{"compound": "amorphous InGaZnO4", "system": "O atom (bonded to 3 In and 1 Ga at 1.91 to 2.22 Å), defect-free, quenched sample 4", "method": "r2SCAN with semicore states", "remark": "such values missed their lab check; a learned potential made the glass", "C_Q (e²qQ/h) of ¹⁷O [MHz]": 1.97}